Calculated properties

Formula, Symmetry, System, Theory, Calculated bandgap energy [eV], experiment
BiFe2O6Sc, "R3, rhombohedral", alternating spin-up and spin-down (0001) planes, r2SCAN+rVV10, 1.74, -
BaCaRu2O6, I-42m, on the lattice of SrCaRu2O6, HSE06, 0.00, -
AlN, F-43m, at 3 GPa, WC, 3.22, "AlN (zincblende, F-43m) at ambient pressure: band gap = 5.34 eV"
TaNb3P4, C2, -1% uniaxial strain along [100], PBE, 0.00, -